Task: estimate the r2SCAN+U result for an orthorhombic VSr₂O₄(100) slab (top layer O, then SrO, from the bulk band edges) (remark: The ionisation energy lies outside the usual range, so it may be wrong).
Answer: electron affinity 2.2 eV

Task: estimate the r2SCAN+U+rVV10 result for a Mn(H₂PO₄)₂·2H₂O(100) slab (P2₁/c) (top layer 2 H (out of H₂O), then half a plane of O, H, O (out of H₂O) and HO₂, from the bulk band edges).
Answer: electron affinity 1.3 eV

Task: estimate the DFT-r2SCAN result for a Cd₂OSe(102) slab (I4̄2d) (top layer Cd, then Cd₂O₂Se₂, from the bulk band edges).
Answer: electron affinity 5.5 eV

Q: What does r2SCAN+U give for the (100) surface of AgNiF5 (C2/c) (ending in F over F and AgNiF, from the bulk band edges)?
A: The electron affinity is 7.8 eV.

Q: What does DFT-HSE06 give for an AlZn₂CuSe₄(101) slab (I4̄2m) (top layer half a plane of Cu, then Se, from the bulk band edges)?
A: The electron affinity is 3.7 eV.

Task: estimate the DFT-r2SCAN result for a CsSbO₂(010) slab (C2/c) (top layer Cs, then Sb, from the bulk band edges).
Answer: electron affinity 0.9 eV

Task: estimate the DFT-HSE06 result for a Zn₄Cu₂Sr₉O₁₄(001) slab (C2/m) (top layer Zn, then O, from the bulk band edges).
Answer: electron affinity 1.6 eV

Q: What does DFT-HSE06 give for a NdFe₃B₄O₁₂(112̄3) slab (R32) (top layer 2 O, then B, half a plane of Fe, O, half a plane of O, Fe, half a plane of B, O, half a plane of O and O, from the bulk band edges) (remark: 4f levels left out)?
A: The electron affinity is 4.1 eV.

Q: What does DFT-r2SCAN give for the (01-11) surface of Mg3Nb6O11 (P-3m1) (ending in half a plane of Mg over Nb4O5, from the bulk band edges)?
A: The electron affinity is 3.1 eV.

Q: What does DFT-r2SCAN give for a SnCaTeO₆(101̄2) slab (P3̄1c) (top layer 2 O, then O, from the bulk band edges)?
A: The electron affinity is 4.5 eV.

Task: estimate the DFT-HSE06 result for a tetragonal zircon VBiO₄(110) slab (I4₁/amd) (top layer 2 O, then BiV, from the bulk band edges).
Answer: electron affinity 4.6 eV

Task: estimate the DFT-HSE06 result for a Eu₃As₂S₈(101̄1) slab (R3̄c) (top layer Eu, then S, from the bulk band edges).
Answer: electron affinity 3.4 eV

Q: What does DFT-HSE06 give for a LaGeS₃(010) slab (P2₁/c) (top layer half a plane of S, then half a plane of S, La, Ge, S, S, Ge, La and 2 S, from the bulk band edges)?
A: The electron affinity is 3.6 eV.

Q: What does DFT-HSE06 give for the (01-12) surface of Sr4RuO6 (R-3c) (ending in O over 2 Sr, from the bulk band edges)?
A: The electron affinity is 2.0 eV.

Q: What does DFT-HSE06 give for a ZnBaF₄(100) slab (Cmc2₁) (top layer ZnBaF4, then ZnBaF4, from the bulk band edges)?
A: The electron affinity is 0.7 eV.

Q: What does DFT-HSE06 give for a HgBa₂S₃(101) slab (Pnma) (top layer Ba, then S, S and S, from the bulk band edges)?
A: The electron affinity is 1.6 eV.

Q: What does DFT-r2SCAN give for a (101̄4) slab of soda niter (NaNO₃) (top layer O, then NaNO, from the bulk band edges)?
A: The electron affinity is 3.3 eV.

Q: What does DFT-HSE06 give for the (010) surface of Sn(SCN)F (Pnma) (ending in Sn(SCN)F over Sn(SCN)F, from the bulk band edges)?
A: The electron affinity is 2.4 eV.

Q: What does DFT-r2SCAN give for a SnBeAsP(010) slab (I2₁2₁2₁) (top layer As, then half a plane of P and Be₂Sn₂, from the bulk band edges)?
A: The electron affinity is 4.1 eV.

Task: estimate the r2SCAN+U result for a Mn₂CaSrO₆(010) slab (Pmc2₁) (top layer 2 O, then O, from the bulk band edges).
Answer: electron affinity 5.0 eV

Task: estimate the DFT-r2SCAN result for a BeZn₃S₄(110) slab (I4̄2m) (top layer S, then 2 Zn, from the bulk band edges).
Answer: electron affinity 3.0 eV

Q: What does r2SCAN+U give for the (10-10) surface of CuCrO2 (P63/mmc) (ending in CuO2 over 2 Cr, from the bulk band edges)?
A: The electron affinity is 3.1 eV.

Task: estimate the DFT-r2SCAN result for a Cs₃B₁₂H₁₂Br(112̄0) slab (R3̄m) (top layer half a plane of Cs, then 2 H, from the bulk band edges).
Answer: electron affinity 0.1 eV

Q: What does DFT-r2SCAN give for a Sc₂SeS₂(010) slab (Immm) (top layer Sc₂SeS₂, then Sc₂SeS₂, from the bulk band edges)?
A: The electron affinity is 4.4 eV.

Task: estimate the DFT-r2SCAN result for a Ti₃Zn₂O₈(100) slab (P4₃32) (top layer Zn, then TiO₄, from the bulk band edges).
Answer: electron affinity 4.1 eV

Q: What does DFT-HSE06 give for a Mn₂SrSb₂(101̄1) slab (P3̄m1) (top layer Mn, then Sb, from the bulk band edges)?
A: The electron affinity is 2.9 eV.

Task: estimate the DFT-HSE06 result for a ZnY₂BaO₅(011) slab (Pnma) (top layer Zn, then O, from the bulk band edges).
Answer: electron affinity 0.6 eV

Q: What does DFT-r2SCAN give for the (010) surface of LiAsO3 (C2/c) (ending in Li over half a plane of O and Li, from the bulk band edges)?
A: The electron affinity is 3.7 eV.

Task: estimate the r2SCAN+rVV10 result for a LuPS₄(110) slab (P2₁/c) (top layer S, then 2 S, from the bulk band edges).
Answer: electron affinity 4.2 eV

Q: What does r2SCAN+U give for a 3R-FeCuO₂(112̄0) slab (top layer FeCuO2, then FeCuO2, from the bulk band edges)?
A: The electron affinity is 3.9 eV.

Q: What does DFT-r2SCAN give for a RuYO₃(010) slab (Pnma) (top layer O, then Ru, from the bulk band edges)?
A: The electron affinity is 4.9 eV.

Q: What does r2SCAN+U give for a FeK₂P₂O₇(101) slab (P4̄2₁m) (top layer half a plane of O, then K, half a plane of O and PO, from the bulk band edges)?
A: The electron affinity is 1.5 eV.